DFT results

DFT (r2SCAN) predicts that the V_{O}–C_{O} complex in orthorhombic HfO2 (Pca2_1) (most stable configuration of each charge state) (remark: not checked against measurements) has an algebraically smallest eigenvalue of Pij, the elastic dipole tensor, in the 0 charge state (positive if the crystal expands) of -4.4 eV, an intermediate principal elastic dipole component, charge 0 (sign convention: positive = expansive) of 9.5 eV and a largest principal value of the elastic dipole tensor in charge state 0 (positive for lattice expansion) of 15.2 eV.

hybrid DFT (HSE06) gives the C_{Al}–C_{Al} complex in alpha-Al2O3 (R-3c) (most stable configuration of each charge state) (remark: not checked against measurements) a lowest principal value of the force dipole tensor at defect charge q = +2, Fermi level at the top of the valence band (positive when it dilates the crystal) of -12.6 eV, a middle eigenvalue of the elastic dipole tensor, charge state +2, EF at the valence band maximum (positive for lattice expansion) of -5.5 eV and a largest elastic dipole eigenvalue at charge +2, Fermi energy at the valence-band maximum (positive if the lattice expands) of 29.2 eV.

HSEsol predicts that B on Si's site next to Ga on Si's site in diamond cubic Si (Fd-3m) (in its lowest form at each charge) (remark: the spin is unsure) has an algebraically smallest eigenvalue of Pij, the elastic dipole tensor, in the 0 charge state (positive if the crystal expands) of -9.5 eV, an intermediate principal elastic dipole component, charge 0 (sign convention: positive = expansive) of -2.9 eV and a largest principal value of the elastic dipole tensor in charge state 0 (positive for lattice expansion) of -2.9 eV.

DD-r2SCAN predicts that the H_{i}–H_{i} complex in wurtzite AlN (P6_3mc) (most stable configuration of each charge state) (remark: the pair may not be bound; not checked against measurements) has a lowest principal value of the force dipole tensor at defect charge q = -2, Fermi level at the top of the valence band (positive when it dilates the crystal) of 4.1 eV, a middle eigenvalue of the elastic dipole tensor, charge state -2, EF at the valence band maximum (positive for lattice expansion) of 15.7 eV and a largest elastic dipole eigenvalue at charge -2, Fermi energy at the valence-band maximum (positive if the lattice expands) of 15.7 eV.

hybrid DFT (HSE06) predicts that the V_{O}–V_{Ga} complex in monoclinic GaInO4Zn (P2/m) (cation-ordered cell, minimum-energy defect configuration for every charge state) (remark: not checked against measurements) has a lowest principal value of the force dipole tensor at defect charge q = -1, Fermi level at the top of the valence band (positive when it dilates the crystal) of -0.6 eV, a middle eigenvalue of the elastic dipole tensor, charge state -1, EF at the valence band maximum (positive for lattice expansion) of 7.9 eV and a largest elastic dipole eigenvalue at charge -1, Fermi energy at the valence-band maximum (positive if the lattice expands) of 9.9 eV.

DFT (r2SCAN) gives Re_{Ga} in beta-Ga2O3 (most stable configuration of each charge state) (remark: the supercell may bias an open shell's anisotropy; not checked against measurements) a lowest principal value of the force dipole tensor at defect charge q = +1, Fermi level at the top of the valence band (positive when it dilates the crystal) of 3.7 eV, a middle eigenvalue of the elastic dipole tensor, charge state +1, EF at the valence band maximum (positive for lattice expansion) of 5.9 eV and a largest elastic dipole eigenvalue at charge +1, Fermi energy at the valence-band maximum (positive if the lattice expands) of 7.0 eV.

hybrid DFT (HSE06) predicts that Re_{Zr} in baddeleyite (O2Zr) (most stable configuration of each charge state) (remark: the supercell may bias an open shell's anisotropy; not checked against measurements) has a lowest principal value of the force dipole tensor at defect charge q = +1, Fermi level at the top of the valence band (positive when it dilates the crystal) of -10.4 eV, a middle eigenvalue of the elastic dipole tensor, charge state +1, EF at the valence band maximum (positive for lattice expansion) of -7.8 eV and a largest elastic dipole eigenvalue at charge +1, Fermi energy at the valence-band maximum (positive if the lattice expands) of -4.7 eV.

DFT (r2SCAN) gives Au_{i} in 4H-CSi (in the lowest-energy configuration along its migration path) (remark: a rival form or path lies close; not checked against measurements) a lowest principal value of the force dipole tensor at defect charge q = -1, Fermi level at the top of the valence band (positive when it dilates the crystal) of 24.7 eV, a middle eigenvalue of the elastic dipole tensor, charge state -1, EF at the valence band maximum (positive for lattice expansion) of 24.8 eV and a largest elastic dipole eigenvalue at charge -1, Fermi energy at the valence-band maximum (positive if the lattice expands) of 41.6 eV.

DFT (r2SCAN) predicts that the N_{O}–F_{O} complex in B4 OZn (most stable configuration of each charge state) (remark: not checked against measurements) has an algebraically smallest eigenvalue of Pij, the elastic dipole tensor, in the 0 charge state (positive if the crystal expands) of 4.3 eV, an intermediate principal elastic dipole component, charge 0 (sign convention: positive = expansive) of 4.6 eV and a largest principal value of the elastic dipole tensor in charge state 0 (positive for lattice expansion) of 5.2 eV.

DFT (PBEsol) predicts that interstitial Mn in bixbyite In2O3 (Ia-3) (in the lowest form on its migration path) (remark: the supercell may bias an open shell's anisotropy; not checked against measurements) has a lowest principal value of the force dipole tensor at defect charge q = +2, Fermi level at the top of the valence band (positive when it dilates the crystal) of 9.4 eV, a middle eigenvalue of the elastic dipole tensor, charge state +2, EF at the valence band maximum (positive for lattice expansion) of 9.4 eV and a largest elastic dipole eigenvalue at charge +2, Fermi energy at the valence-band maximum (positive if the lattice expands) of 13.0 eV.

hybrid DFT (HSE06) gives the N_{O}–C_{O} complex in monoclinic HfO4Zr (Pc) (atomically ordered alloy, global-minimum geometry for each charge state q) (remark: the supercell may bias an open shell's anisotropy; not checked against measurements) an algebraically smallest eigenvalue of Pij, the elastic dipole tensor, in the 0 charge state (positive if the crystal expands) of -11.4 eV, an intermediate principal elastic dipole component, charge 0 (sign convention: positive = expansive) of 8.2 eV and a largest principal value of the elastic dipole tensor in charge state 0 (positive for lattice expansion) of 17.7 eV.

DFT (r2SCAN) predicts that Fe_{i} in beta-N4Si3 (P6_3/m) (in the lowest-energy configuration along its migration path) (remark: the supercell may bias an open shell's anisotropy; not checked against measurements) has an algebraically smallest eigenvalue of Pij, the elastic dipole tensor, in the 0 charge state (positive if the crystal expands) of -0.3 eV, an intermediate principal elastic dipole component, charge 0 (sign convention: positive = expansive) of -0.3 eV and a largest principal value of the elastic dipole tensor in charge state 0 (positive for lattice expansion) of 8.3 eV.